{"compound": "amorphous InGaZnO4 (a-InGaZnO4)", "system": "Ga atom (with a share of the trapped electrons; neighbours O at 1.88, 1.91 and 1.93 Å; nearest metal Ga at 2.70 Å; 3.1 Å from the defect) at interstitial H (charge -1; as a hydroxyl; nearest metals Zn at 2.6 Å, Zn at 2.7 Å, In at 2.7 Å, Ga at 3.1 Å and Ga at 3.3 Å)", "method": "HSE06 ΔSCF on r²SCAN geometries", "remark": "not checked against measurements; a learned potential made the glass; metals trap two of the electrons, and in HSE06 such forms are almost never as stable as charge +1; includes a lasting rearrangement of the glass; without the cell's charged background, about 0.2 eV higher per unit of positive charge", "Ga 2p XPS binding energy shift vs. the mean over Ga atoms in the defect-free film [eV]": -0.80}
{"compound": "gaseous FeOBr⁻", "system": "anion of: bromooxoiron", "method": "ωB97M-V//ωB97X-D3(BJ)", "spin multiplicity of the ground state": 5}
{"compound": "Hf(N(CH3)2)2(NH2) adsorbed on Hf/N-terminated HfN(100)", "method": "r²SCAN+rVV10//rev-vdW-DF2", "remark": "the same calculation in rev-vdW-DF2 missed its lab check; the program warned about an electronic state", "formation energy taking Hf(s), CH4(g), NH3(g) and H2(g) as the reference states [eV]": -0.30}
{"compound": "wurtzite GaN with Mg on 8.33% of the cation sites and Hf on 8.33% of the cation sites", "system": "(0001) film at 0% biaxial strain, one quasi-random Ga40Mg4Hf4N48 cell, single domain", "method": "GGA-PBEsol", "remark": "the same calculation in r2SCAN+rVV10 missed its lab check", "clamped-film piezoelectric coefficient d33,f along the film normal [pm/V]": 4.03}
{"compound": "monoclinic hafnium dioxide", "space_group": "P21/c, no. 14", "system": "lead replacing hafnium", "method": "r²SCAN with HSE06 band edges", "ZPL energy for hole capture by the -2 charge state [eV]": 2.97, "d_FC (hole capture, initial charge state -2) [eV]": 0.81, "mean energy of the phonons coupled to hole capture by a centre of charge -2 [meV]": 65, "lower-bound estimate of the Huang–Rhys parameter S for hole trapping in charge state -2": 12.5, "crossing-point barrier for nonradiative multiphonon hole capture by the center in charge state -2 [eV]": 1.46, "300 K emission peak width (FWHM) for capture of a VBM hole by the -2 charge state [eV]": 0.58}
{"compound": "cubic rocksalt (B1) Ga0.75Sc0.25N with 2.08% yttrium substitution on the cation sublattice", "system": "fully relaxed, single Ga35Sc12YN48 SQS", "method": "HSE06 on r²SCAN+rVV10 geometries", "remark": "the same calculation in r2SCAN+rVV10 missed its lab check", "E − E_wz [meV per formula unit]": 518.6}
{"compound": "amorphous SiO2 with 4.1 OH per 100 Å² of surface", "system": "octylphosphonic acid adsorbed, in-plane cell area 2.90 nm²", "method": "r²SCAN+rVV10", "remark": "not checked against measurements; one patch of a glass that a learned potential made; the slab has a lower form", "non-dissociative adsorption energy (negative if bound) [eV]": -1.79}
{"compound": "Pd3Ti2", "space_group": "Cmcm, no. 63", "system": "r²SCAN geometry, cell setting with c < b < a", "method": "r²SCAN + spin-orbit coupling + Boltzmann transport with a constant relaxation time", "remark": "the same calculation in r2SCAN missed its lab check on Hall coefficients for a constant mean free path; the mean Hall coefficient's sign depends on the scattering that is assumed", "low-field ordinary Hall constant at 295 K for a field applied along the a direction (positive if hole-like) [×10⁻¹⁰ m³/C]": 1.61, "normal Hall coefficient at 295 K (low field along b, negative for n-type conduction) [×10⁻¹⁰ m³/C]": -1.99, "ordinary Hall coefficient R_0 in the low-field limit (T = 295 K, H ∥ c, negative for electrons) [×10⁻¹⁰ m³/C]": -5.57, "direction-averaged ordinary low-field Hall coefficient R_H at 295 K (negative for electrons) [×10⁻¹⁰ m³/C]": -1.98}
{"compound": "the aqueous cleavage of the Si-H bond of SiH(SiH3)2-H (a cluster model of silicon) by HF2⁻", "system": "no further explicit waters, etchant at 1 mol/L, associative path", "method": "PBE0-D3(BJ)/SMD//B3LYP-D4", "remark": "this method missed its lab check; the change with temperature is unreliable; with so few waters the separated reactants lie too high, so the etchant seems too reactive", "log₁₀(k_TST/s⁻¹) per bond (80 °C, [etchant] = 1 M)": -0.4}
{"compound": "the aqueous cleavage of the Ge-O bond of Ge(OH)3-OSiH3 (a cluster model of SiGe's oxide) by two HF", "system": "3 further explicit waters, etchant at 1 mol/L, its parts already together, associative path", "method": "r²SCAN-D4/SMD//B3LYP-D4", "remark": "this method missed its lab check", "Gibbs free energy of the third intermediate (adduct) relative to the separated reactants at 25 °C [kJ/mol]": 3.8, "G(TS4) − G(separated reactants) for H transfer at 25 °C [kJ/mol]": 14.3, "ΔG for forming the fourth intermediate, an adduct, from the isolated reactants at 25 °C [kJ/mol]": 12.2, "G(TS5, Ge–O cleavage) − G(separated reactants) at 25 °C [kJ/mol]": 21.9, "ΔG(separated reactants → product complex) at 25 °C [kJ/mol]": -5.1}
{"compound": "V_O defect in the interface region of a-Al2O3 on a-InGaZnO4", "system": "5.1 Å into the amorphous Al2O3 from interface 2, total charge 0, reaction: the O vacancy + H2 → 2 H on its cations", "method": "r²SCAN+rVV10 + transition-state theory with a kT/h prefactor", "remark": "one path at one site in one model; not checked against measurements", "log10(k_forward [s⁻¹]), ZPE included, at 125 °C": 6.5, "log10(k_forward [s⁻¹]), ZPE included, at 400 °C": 9.4, "log10 of the ZPE-corrected reverse rate constant in s⁻¹ at 125 °C": -6.8, "log10 of the ZPE-corrected reverse rate constant in s⁻¹ at 400 °C": 1.5}
{"compound": "grain-boundary diffusion of C along the (10-12)[1-210] symmetric tilt boundary of hcp Ru", "method": "GGA-PBEsol", "remark": "the same calculation in r2SCAN missed its lab check", "relative stability of substitutional C (energy above the lowest-energy C state there) [eV]": 1.53, "relative stability of the C interstitial (energy above the lowest-energy C state there) [eV]": 0.00}
{"compound": "Ti5Si3", "space_group": "P63/mcm", "system": "interstitial Si", "method": "RPBE", "remark": "the same calculation in r2SCAN missed its lab check on diffusion in compounds; a lower path may exist; uses lower magnetic states in which it wasn't relaxed", "in-plane migration energy E_m (⊥ c) [eV]": 4.33, "activation enthalpy of diffusion perpendicular to c, ΔH_f + ΔH_m, at stoichiometry and 300 °C [eV]": 5.79}
{"compound": "gaseous GaH2F", "system": "name: fluorodihydridogallium", "method": "ωB97X-D3(BJ)", "harmonic vibrational frequency of mode 1 of 6 (ascending order) [cm^-1]": 528, "harmonic vibrational frequency of mode 2 of 6 (ascending order) [cm^-1]": 645, "harmonic vibrational frequency of mode 3 of 6 (ascending order) [cm^-1]": 667, "harmonic vibrational frequency of mode 4 of 6 (ascending order) [cm^-1]": 748, "harmonic vibrational frequency of mode 5 of 6 (ascending order) [cm^-1]": 2059, "harmonic vibrational frequency of mode 6 of 6 (ascending order) [cm^-1]": 2062}
{"compound": "the gas-phase protolysis NbI5 + HCl → NbClI4 + HI", "method": "transition-state theory with Eckart tunneling on r²SCAN-D4//ωB97X-D3(BJ)", "remark": "the same calculation in ωB97M-V missed its lab check on rates", "decadic logarithm of the reaction rate constant in cm³ per molecule per second at 100 °C in the high-pressure limit": -15.2, "decadic logarithm of the reaction rate constant in cm³ per molecule per second at 200 °C in the high-pressure limit": -14.8, "decadic logarithm of the reaction rate constant in cm³ per molecule per second at 300 °C in the high-pressure limit": -14.5, "decadic logarithm of the reaction rate constant in cm³ per molecule per second at 400 °C in the high-pressure limit": -14.3}
{"compound": "dititanium nitride", "space_group": "P42/mnm, no. 136", "system": "Ge solute, element-rich limits at μ_i = μ_i(pure element) or where a vacancy formation energy reaches zero, other compounds neglected", "method": "PBEsol on r²SCAN geometries", "remark": "the same calculation in r2SCAN missed its lab check; this route is in doubt", "activation energy for Ti-vacancy-mediated diffusion at equilibrium under Ti-rich conditions, referenced to the most stable site [eV]": 7.40, "equilibrium activation energy for diffusion by the Ti vacancy mechanism, relative to its most stable site (N-rich limit) [eV]": 3.40}
{"compound": "MoF3 adsorbed on Si-terminated tetragonal MoSi2(112)", "method": "rev-vdW-DF2", "remark": "this method missed its lab check", "adsorption energy (negative values indicate binding) [eV]": -3.54, "energy of formation from Mo(s), HF(g) and H2(g) [eV]": -2.03}
{"compound": "freestanding (101)-oriented rutile TiO2 (P42/mnm) film 6 cation layers thick", "system": "clean film held at +2% biaxial lattice strain", "method": "PBEsol on r²SCAN+rVV10 geometries", "remark": "not checked against measurements; these methods wrongly put other TiO2 phases below rutile", "energy relative to the bulk rutile (P42/mnm) phase without strain [meV per cation]": 316.8, "energy of the equally strained crystal that it was cut from relative to the bulk rutile (P42/mnm) phase without strain [meV per cation]": 25.6}
{"compound": "Al single atom + V_S(top) + V_S(bottom), nearest pair, in free-standing 1T-PtS2 monolayer", "method": "RPBE on r²SCAN+rVV10 geometries", "remark": "not checked against measurements; the empty opening is metastable; a trap on the path costs more to leave; leaving the opening costs more", "through-plane migration barrier across the sheet from the landing site [eV]": 0.51}
{"compound": "bare Cu(111) surface", "system": "reaction Ru(EtCp)2 → Ru(EtCp)* + EtCp* (Ru(EtCp)2 = bis(ethylcyclopentadienyl)ruthenium), in-plane cell area 0.88 nm²", "method": "rev-vdW-DF2//r²SCAN+rVV10", "remark": "r2SCAN+rVV10 missed its lab check on barriers; from a constrained structure, not a true saddle", "activation energy E_a referenced to the adsorbed state [eV]": 0.98, "ΔE_TS (vs. separated reactants) [eV]": 0.10}
{"compound": "the gas-phase dissociative ionization e⁻ + SiHBrI → SiBrI⁺ + H + 2 e⁻", "method": "CCSD(T)//ωB97X-D3(BJ)", "remark": "not checked against measurements", "thermodynamic threshold (T = 0 K) [eV]": 11.00}
{"compound": "third activated complex of the reaction in which H3PO4 splits the indium–oxygen bond of In(OH)2(H2O)-OIn(OH)2(H2O) (a cluster mimicking In2O3) in aqueous solution", "system": "3 further explicit waters, etchant at 1 mol/L, a path on which the metal first binds the new group; at this point: In-O forms", "method": "B3LYP-D4/C-PCM", "distance between the central In and the leaving O [Å]": 2.188, "imaginary frequency (absolute value) [cm^-1]": 66, "r(In–O, forming) [Å]": 2.693, "angle between the incoming and leaving groups at the reaction center [deg]": 88}
{"compound": "gaseous RuO2F2", "system": "name: difluorodioxoruthenium", "method": "ωB97X-D3(BJ)", "ZPVE [eV]": 0.298, "minimum harmonic frequency ω_min [cm^-1]": 182, "highest harmonic vibrational frequency [cm^-1]": 1099}
{"compound": "rhodium silicide (001) surface", "space_group": "Pnma, no. 62", "system": "outer planes as cut: Si/Si/Rh/Rh at depths of 0.0/0.7/1.7/2.3 Å, axes: 5.6 × 3.1 × 6.4 Å", "method": "optB88-vdW//rev-vdW-DF2", "remark": "not checked against measurements", "surface energy (at mid-range chemical potentials) [J/m^2]": 2.18}